Simulation summary

We ran ωB97M-V/SMD//B3LYP-D4 with 12 explicit outer waters and a learned potential's vibrations on the aqueous conversion of [Co(C6H15NO3)(H2O)2]²⁺ (octahedral, quartet, ligand bound by 3 alcohol OH and 1 amine N, protonated at coordinated alcohol O ×3) to [Co(C6H15NO3)(H2O)3]²⁺ (octahedral, quartet, ligand bound by 2 alcohol OH and 1 amine N, protonated at alcohol O and coordinated alcohol O ×2) (balanced by liquid water; ligand, in any protonation state: triethanolamine) (remark: not checked against measurements; unsure by about 10 kJ/mol) and found that its ΔG° at 25 °C is 7.0 kJ/mol. When the aqueous conversion of [CeO(C2H5NO2)(H2O)5]²⁺ (pentagonal bipyramidal, singlet, ligand bound by 1 carboxyl O, protonated at amine N) to [CeO(C2H5NO2)(H2O)4]²⁺ (pentagonal bipyramidal, singlet, ligand bound by 2 carboxyl O, protonated at amine N) (balanced by liquid water; ligand, in any protonation state: glycinate) is calculated with PBE0-D3(BJ)/SMD//B3LYP-D4 with no outer waters (remark: not checked against measurements), the ΔG° at 25 °C is -4.4 kJ/mol.